Computed values

compound; case; functional; remark; E_ads − E_ads(clean surface), positive if weaker [eV]
Ti(CH3CH(CH3)O)4 adsorbed on Si-terminated C54-TiSi2(111) precovered with 2.8 CH3CH(CH3)O per nm²; surface cell area 1.82 nm²; optB88-vdW//rev-vdW-DF2; "the same calculation in rev-vdW-DF2 missed its lab check on clean surfaces; the surface itself rearranges; the search may have missed a lower arrangement of the layer; the clean surface was searched harder than the layer; it binds differently on the clean surface"; 0.77
Al(CH3)3 adsorbed on the Rh(111) surface with 1.3 preadsorbed acetylacetonate ligands per nm²; 1.57 nm² cell, acac: acetylacetonate; r²SCAN+rVV10//rev-vdW-DF2; "the same calculation in rev-vdW-DF2 missed its lab check on clean surfaces; the slab's lower magnetic state isn't used; the clean surface's cell may differ in width"; 0.07
Ir(MeCp)(chd) adsorbed on Ir(211) precovered with 7.7 O per nm²; 1.82 nm² cell, chd: 1,3-cyclohexadiene; optB88-vdW//rev-vdW-DF2; "the same calculation in rev-vdW-DF2 missed its lab check on clean surfaces; an adsorbate's ring lies on the surface, and has nearly left its metal; an adsorbed state may be short-lived; it binds differently on the clean surface"; 2.42
Si3H8 adsorbed on CsCl-type RuSi(110), Ru/Si termination, Si precoverage 14.4 nm⁻²; surface cell area 0.97 nm²; r²SCAN+rVV10//rev-vdW-DF2; "the same calculation in rev-vdW-DF2 missed its lab check on clean surfaces; an adsorbate has partly split; it may split as it lands; the clean surface was searched harder than the layer; it binds differently on the clean surface"; 3.72
Ru(dmpd)2 adsorbed on Ru(10-15) precovered with 5.9 NH per nm²; 1.69 nm² cell, dmpd: 2,4-dimethylpentadienyl; r²SCAN+rVV10//rev-vdW-DF2; "the same calculation in rev-vdW-DF2 missed its lab check on clean surfaces; the layer rearranges into a higher form than its reference, and a lower one may exist; an adsorbed state may be short-lived; the search may have missed a lower arrangement of the layer"; 3.14
HCHO(ads) on C6H6-precovered Mo(110) with a C6H6 areal density of 1.7 × 10^14 cm⁻²; surface cell area 1.75 nm²; r²SCAN+rVV10//rev-vdW-DF2; "the same calculation in rev-vdW-DF2 missed its lab check on clean surfaces; the clean surface's cell may differ in width"; 0.00
Ir(CH2CHCH) adsorbed on Si-terminated IrSi(011) (b < a < c) precovered with 15.3 Si nm⁻²; surface cell area 1.57 nm²; optB88-vdW//rev-vdW-DF2; "the same calculation in rev-vdW-DF2 missed its lab check on clean surfaces; the surface itself rearranges; the layer is metastable; it binds differently on the clean surface"; -1.86
Co(tmeda) adsorbed on Al/Co-terminated CoAl(110) precovered with 5.5 AlCl per nm²; 0.91 nm² cell, tmeda: tetramethylethylenediamine; RPBE//rev-vdW-DF2; "the same calculation in rev-vdW-DF2 missed its lab check on clean surfaces; an adsorbed state may be short-lived; may include the slab's own magnetism; it binds differently on the clean surface"; 0.98
single C atom bound to the Al/Sc-terminated Al3Sc(111) slab already bearing 13.8 N adatoms per nm²; surface cell area 1.16 nm²; RPBE//rev-vdW-DF2; "the same calculation in rev-vdW-DF2 missed its lab check on clean surfaces; the surface itself rearranges; the layer rearranges into a higher form than its reference, and a lower one may exist; an adsorbed atom has sunk below the surface; an adsorbed state may be short-lived; the layer has a lower arrangement that the search missed; the layer is metastable; the clean surface was searched harder than the layer"; 1.18
SiHCl3 on Co/Si-terminated CoSi(100) in the presence of preadsorbed chlorine (8.5 × 10¹⁴ atoms/cm²); surface cell area 1.17 nm²; r²SCAN+rVV10//rev-vdW-DF2; "the same calculation in rev-vdW-DF2 missed its lab check on clean surfaces; the surface itself rearranges; a pose with a barely broken bond is lower; an adsorbed state may be short-lived; it may split as it lands; the slab's lower magnetic state isn't used; it binds differently on the clean surface"; 0.89
SiH3SiH2 adsorbed on the Si-terminated Mo3Si(110) surface precovered with 14.8 Si atoms/nm²; surface cell area 1.35 nm²; r²SCAN+rVV10//rev-vdW-DF2; "the same calculation in rev-vdW-DF2 missed its lab check on clean surfaces; an adsorbate has partly split; the layer has a lower arrangement that the search missed"; 1.42
atomic H adsorbed on Ni/Si-terminated NiSi(111) precovered with 1.3 iPr-amd per nm²; 1.54 nm² cell, iPr-amd: N,N'-diisopropylacetamidinate; RPBE//rev-vdW-DF2; "the same calculation in rev-vdW-DF2 missed its lab check on clean surfaces; the clean surface's cell may differ in width"; 0.05
SiHCl3 adsorbed on Si-terminated MnP-type RhSi(011) (axes b < a < c) precovered with 3.8 CH2CHCH2 per nm²; surface cell area 1.58 nm²; RPBE//rev-vdW-DF2; "the same calculation in rev-vdW-DF2 missed its lab check on clean surfaces; the layer has a lower arrangement that the search missed; it binds differently on the clean surface"; -0.25
TiCpCl3 adsorbed on Al-terminated γ-TiAl(110) precovered with 6.6 H per nm²; 1.37 nm² cell; rev-vdW-DF2; "this method missed its lab check on clean surfaces; the layer rearranges into a lower form than its reference; it binds differently on the clean surface"; -0.83
Cu(dmap)2 adsorbed on Al-terminated θ-CuAl2(001) precovered with 15.9 Al per nm²; 1.83 nm² cell, dmap: 1-dimethylamino-2-propoxide; rev-vdW-DF2; "this method missed its lab check on clean surfaces; an adsorbed state may be short-lived; a bond is so stretched that an adsorbate may be little more than its pieces; the clean surface was searched harder than the layer; it binds differently on the clean surface"; 0.52
Al(CH3)2 on NiAl(110) (Al/Ni termination) precovered by N,N′-diisopropylacetamidinate at 1.2 per nm²; 1.64 nm² cell, iPr-amd: N,N'-diisopropylacetamidinate; optB88-vdW//rev-vdW-DF2; "the same calculation in rev-vdW-DF2 missed its lab check on clean surfaces; the clean surface's cell may differ in width"; -0.04